orthorhombic GdAlO₃(001) with a cubic ZnS(110) overlayer was studied in r2SCAN+rVV10, where its W_sep equals 1.44 J/m2, its shortest film–substrate distance equals 2.00 Å and its interface dipole barrier equals 0.926 eV.

tetragonal ThOS(001) with a hexagonal CuScO₂(112̄0) overlayer was studied in r2SCAN+rVV10, where its W_sep equals 0.766 J/m2, its shortest film–substrate distance equals 2.49 Å and its interface dipole barrier equals -1.28 eV.

Within r2SCAN+rVV10 with HSE06 band edges, β-Ta₂N(112̄1̄) on top of trigonal SrMg₂N₂(101̄1) (remark: this method failed a lab check: a barrier's change between two metals on one substrate) is found to have an n-type Schottky barrier height of 0.673 eV and a p-type Schottky barrier height of 2.27 eV.

tetragonal Ta₂Se(001) on top of hexagonal ZnO(101̄0) was studied in r2SCAN+rVV10 with HSE06 band edges (remark: this method failed a lab check: a barrier's change between two metals on one substrate), where its n-type Schottky barrier height equals 0.0886 eV and its p-type Schottky barrier height equals 2.43 eV.